gadolinium disilicate (Gd₂Si₂O₇) in P2₁/c, no. 14 / DFT (r2SCAN) / vibrational free energy at 50 K: 81 meV atom⁻¹ / vibrational free energy at 100 K: 79 meV atom⁻¹ / vibrational free energy at 200 K: 70 meV atom⁻¹ / vibrational free energy at 298 K: 54 meV atom⁻¹ / vibrational free energy at 600 K: -27 meV atom⁻¹ / vibrational free energy at 1000 K: -188 meV atom⁻¹
Cs2HfGe3O9 in P63/m / DFT (r2SCAN) / Cs-projected ⟨ω_ph⟩: 64 cm-1 / Hf-projected ⟨ω_ph⟩: 158 cm-1 / Ge-projected ⟨ω_ph⟩: 303 cm-1 / O-projected ⟨ω_ph⟩: 446 cm-1
magnesium thioaluminate (MgAl₂S₄) in Fd-3m, no. 227, for T = 300 K / DFT (r2SCAN) / lattice heat conductivity: 11 W/(m·K) / k_L (no isotope scattering): 11 W/(m·K) / lattice thermal conductivity κ_L for 100 nm grains: 6.2 W/(m·K) / lattice heat diffusivity: 5.6 mm²/s / constant-volume volumetric heat capacity ρc_v: 1.89 MJ/(m³ K) / anharmonic linewidth/frequency (heat-capacity-weighted, %): 1.4
bismuth(III) fluoride (BiF₃) in Pnma, no. 62, for T = 300 K / DFT (r2SCAN) / intragrain lattice thermal conductivity along a for a grain size of 100 nm: 2.0 W/(m·K) / lattice thermal conductivity κ_L of an individual 100 nm crystallite along the b axis: 1.8 W/(m·K) / c-axis lattice thermal conductivity of a single 100 nm grain: 1.3 W/(m·K)
TlScS₂ in P6₃/mmc, no. 194, p-type transport / r2SCAN + spin-orbit coupling (remark: The undoped crystal's own electrons and holes change the coefficient by 10 μV/K or more up to 10¹⁸ per cm³ at 900 K, and the second set's often at heavier doping and lower temperature too. Those values hang on the gap, and on giving electrons and holes the same relaxation time. r2SCAN usually makes a gap too narrow. HSE06 gives these bands a gap of 1.27 eV) / Seebeck coefficient at 900 K and a carrier concentration of 1e+18 cm⁻³: 496 uV/K / Seebeck coefficient at 900 K and a carrier concentration of 1e+19 cm⁻³: 338 uV/K / Seebeck coefficient at 900 K and a carrier concentration of 1e+20 cm⁻³: 155 uV/K
Ho₂SiO₄Se in Pbcm, no. 57 / DFT (r2SCAN) / ν of the strongest IR band: 949 cm-1 / I_IR of the strongest band: 957 km/mol / ΣI_IR: 5956 km/mol / highest polar LO phonon frequency: 1004 cm-1
α-titanium(II) oxide / r2SCAN+U (remark: without LO-TO splitting) / maximum zone-center phonon frequency (no LO-TO splitting): 572 cm-1
Mn2TaO5 in Cmcm / r2SCAN+U (remark: has imaginary modes; may be too low, without LO-TO splitting) / frequency of the highest phonon mode: 868 cm-1
BaZn2P2 in I4/mmm / DFT (r2SCAN) (remark: may be too low, without LO-TO splitting) / frequency of the highest phonon mode: 320 cm-1
M-yttrium orthotantalate in C2/c, no. 15, mobile electrons / r2SCAN + spin-orbit coupling / Seebeck coefficient at 600 K and a carrier concentration of 1e+18 cm⁻³: -735 uV/K / Seebeck coefficient at 600 K and a carrier concentration of 1e+19 cm⁻³: -537 uV/K / Seebeck coefficient at 600 K and a carrier concentration of 1e+20 cm⁻³: -340 uV/K / Seebeck coefficient at 600 K and a carrier concentration of 1e+21 cm⁻³: -154 uV/K
Sr3GaN3 in P63/m / r2SCAN + spin-orbit coupling (remark: The undoped crystal's own electrons and holes change the coefficient by 10 μV/K or more up to 10¹⁹ per cm³ at 900 K, and the second set's often at heavier doping and lower temperature too. Those values, of which some even have their sign reversed, hang on the gap, and on giving electrons and holes the same relaxation time. r2SCAN usually makes a gap too narrow. HSE06 gives these bands a gap of 1.43 eV) / intrinsic charge-carrier density (n_i, 600 K): 1.7e+16 cm^-3 / intrinsic charge-carrier density (n_i, 900 K): 6.1e+17 cm^-3
ordered HgSe₀.₅S₀.₅ in I-42d, no. 122 / HSE06 + spin-orbit coupling / intrinsic charge-carrier density (n_i, 300 K): 3.9e+17 cm^-3 / intrinsic charge-carrier density (n_i, 600 K): 2e+18 cm^-3 / intrinsic charge-carrier density (n_i, 900 K): 5.6e+18 cm^-3
VRuAs in F-43m, electrons / HSE06 + spin-orbit coupling / Seebeck coefficient at 900 K and a carrier concentration of 1e+18 cm⁻³: -485 uV/K / Seebeck coefficient at 900 K and a carrier concentration of 1e+19 cm⁻³: -583 uV/K / Seebeck coefficient at 900 K and a carrier concentration of 1e+20 cm⁻³: -392 uV/K / Seebeck coefficient at 900 K and a carrier concentration of 1e+21 cm⁻³: -209 uV/K
Ba₂MgF₆ in I4/mmm, no. 139, p-type transport / HSE06 + spin-orbit coupling (remark: The holes are so heavy that they may hop rather than move in bands, which the calculation assumes) / Seebeck coefficient at 900 K and a carrier concentration of 1e+18 cm⁻³: 879 uV/K / Seebeck coefficient at 900 K and a carrier concentration of 1e+19 cm⁻³: 681 uV/K / Seebeck coefficient at 900 K and a carrier concentration of 1e+20 cm⁻³: 482 uV/K / Seebeck coefficient at 900 K and a carrier concentration of 1e+21 cm⁻³: 282 uV/K
Cu4ZrS4 in I-42m / DFT (r2SCAN) / powder SHG coefficient: 57.8 pm/V / max. d_SHG (all polarizations parallel): 79.0 pm/V / Miller's delta: 0.161 pm/V
Zr2InC MAX phase in P63/mmc / HSE06 + spin-orbit coupling / intrinsic charge-carrier density (n_i, 300 K): 8.1e+21 cm^-3 / intrinsic charge-carrier density (n_i, 600 K): 8.1e+21 cm^-3 / intrinsic charge-carrier density (n_i, 900 K): 8.2e+21 cm^-3
tricalcium dinitride (Ca₃N₂) in C2/m, no. 12 / DFT (r2SCAN) / electronic part of the relative permittivity (ε_el): 5.62 / ε_ion: 14.0 / real part of the refractive index: 2.37 / birefringence δ: 0.085 / sub-bandgap reflectance: 0.165 / electronic polarisability: 12.4 Å³ per formula unit
platinum disulphide (PtS₂) in R-3m, no. 166 / HSE06 + spin-orbit coupling / intrinsic electrical conductivity divided by the relaxation time at 900 K: 0.0023 ×10¹⁸ per Ω m s
TiPd₄Al₅ in P4/mmm, no. 123 / DFT (r2SCAN) (remark: without LO-TO splitting) / maximum zone-center phonon frequency (no LO-TO splitting): 323 cm-1
Sc₄GeTe₄ in C2/m, no. 12, for T = 600 K / r2SCAN+rVV10 / intragrain lattice thermal conductivity along a for a grain size of 100 nm: 1.5 W/(m·K) / lattice thermal conductivity κ_L of an individual 100 nm crystallite along the b axis: 2.4 W/(m·K) / c-axis lattice thermal conductivity of a single 100 nm grain: 1.4 W/(m·K)
ordered AgAlSe₁.₅S₀.₅ in C2, no. 5 / DFT (r2SCAN) / low-frequency dielectric constant: 8.3
LaMoO₅ in P2₁/c, no. 14 / DFT (r2SCAN) (remark: has imaginary modes; without LO-TO splitting) / maximum zone-center phonon frequency (no LO-TO splitting): 968 cm-1
Ir4Si5 in P21/m, holes / HSE06 + spin-orbit coupling / Seebeck coefficient at 600 K and a carrier concentration of 1e+18 cm⁻³: -3 uV/K / Seebeck coefficient at 600 K and a carrier concentration of 1e+19 cm⁻³: -3 uV/K / Seebeck coefficient at 600 K and a carrier concentration of 1e+20 cm⁻³: -3 uV/K / Seebeck coefficient at 600 K and a carrier concentration of 1e+21 cm⁻³: -4 uV/K
BaInAlTe4 in P4/nbm / r2SCAN+rVV10 and r2SCAN / ν of the strongest IR band: 176 cm-1 / I_IR of the strongest band: 364 km/mol / ΣI_IR: 1328 km/mol / highest polar LO phonon frequency: 328 cm-1
Ca₃LaP₃ in P2₁3, no. 198 / DFT (r2SCAN) (remark: signs depend on the cell's orientation) / piezoelectric strain coefficient d14: 10.5 pC/N
LuWO₄Cl in P-1, no. 2, for T = 600 K / DFT (r2SCAN) / intragrain lattice thermal conductivity along a for a grain size of 100 nm: 1.2 W/(m·K) / lattice thermal conductivity κ_L of an individual 100 nm crystallite along the b axis: 1.4 W/(m·K) / c-axis lattice thermal conductivity of a single 100 nm grain: 1.3 W/(m·K)
KHgAs in P63/mmc, holes / r2SCAN + spin-orbit coupling (remark: The undoped crystal's own electrons and holes change the coefficient by 10 μV/K or more up to 10²⁰ per cm³ at 300 K, up to 10²⁰ at 600 K and up to 10²⁰ at 900 K, and the second set's often at heavier doping and lower temperature too. Those values, of which some even have their sign reversed, hang on the gap, and on giving electrons and holes the same relaxation time. r2SCAN usually makes a gap too narrow. HSE06 gives these bands a gap of 0.18 eV) / highest power factor normalised by the relaxation time at 300 K: 9.7 ×10¹⁰ W/(m K² s) / highest power factor normalised by the relaxation time at 600 K: 20 ×10¹⁰ W/(m K² s) / highest power factor normalised by the relaxation time at 900 K: 29 ×10¹⁰ W/(m K² s)
ordered CuGaTe₁.₅Se₀.₅ in C2, no. 5 / HSE06 + spin-orbit coupling / intrinsic thermopower at 600 K: -552 uV/K / intrinsic thermopower at 900 K: -328 uV/K
thortveitite-type cadmium pyrovanadate, mobile electrons / HSE06 + spin-orbit coupling / peak relaxation-time-normalized power factor at 300 K with S at least 100 μV K⁻¹ in absolute value: 12 ×10¹⁰ W/(m K² s)
Na₂Dy₂B₂TeO₁₀ in P2₁/c, no. 14, for T = 300 K / DFT (r2SCAN) / median mean free path Λ of thermal energy carriers: 32 nm / thermal-conductivity-weighted median phonon group velocity: 2.7 km/s / median phonon lifetime (heat-carrying modes): 9.8 ps
CuAlSnSe₄ in I-4, no. 82, for T = 600 K / r2SCAN+rVV10 / frequency at 50% cumulative lattice thermal conductivity: 31 cm-1 / frequency at 90% cumulative lattice thermal conductivity: 57 cm-1
BaSr₂Te₃ in P-3m1, no. 164 / r2SCAN+rVV10 and r2SCAN / ⟨ħω_LO⟩: 19 meV